First-principles data

Mg<sub>8</sub>PdGa<sub>2</sub> [C2/m]; r²SCAN; reflectivity for light of wavelength 450 nm 76 %; reflectivity for light of wavelength 550 nm 75 %; reflectivity for light of wavelength 633 nm 74 %; reflectivity for light of wavelength 650 nm 73 %
Sc<sub>2</sub>HfZnN [P4/mmm]; r²SCAN; interband imaginary permittivity ε″ at 0.5 eV 1.9; interband imaginary permittivity ε″ at 0.75 eV 4.3; interband imaginary permittivity ε″ at 1 eV 11; interband imaginary permittivity ε″ at 1.25 eV 14; interband imaginary permittivity ε″ at 1.5 eV 17; interband imaginary permittivity ε″ at 2 eV 16